DFT results

| Crystal | System | Functional | Remark | QCC C_Q for In-115 [MHz] | Quadrupolar asymmetry parameter ηQ |
|---|---|---|---|---|---|
| a-In–Ga–Zn–O with cation ratio In:Ga:Zn = 3:2:1 | In atom (neighbours O at 2.08, 2.14, 2.22 and 2.33 Å; H at 1.76 Å; nearest metal Ga at 2.88 Å; 1.76 Å from the defect) at interstitial H (charge -1; as H on metal; nearest metals In at 1.8 Å, In at 2.2 Å, Ga at 3.0 Å, Zn at 3.6 Å and In at 3.7 Å) | HSE06 on r2SCAN geometries | such values missed their lab check, which had only other elements; a learned potential made the glass; usually not the lowest form at this charge; includes a lasting rearrangement of the glass | -237 | 0.89 |